Computed values

r2SCAN predicts that HT-CoLiO₂ has a net magnetic moment μ of 0.00 μ_B/atom.

HSE06 gives Al₅Bi₃O₁₂ (Ia3̄d, #230) a net magnetic moment μ of 0.00 μ_B/atom.

r2SCAN gives Y5Ni2Au3Pb5 (Imm2) a net magnetic moment μ of 0.00 μ_B/atom.

r2SCAN+rVV10 predicts that AlZn₂Mg₄LiO₈ (I4/mmm, #139) has a net magnetic moment μ of 0.00 μ_B/atom.